Computed values

crystal & symmetry & functional & result \\
\hline
HgCdPCl & C2/m, no. 12 & r2SCAN+rVV10 & density 6.54 g/cm³; decomposition energy (negative if stable) 93 meV/atom; atomisation energy per atom 2.25 eV atom⁻¹ \\
Ba2NI & P-3m1, no. 164 & r2SCAN+rVV10 & G 18.1 GPa; modulus of elasticity 47.2 GPa \\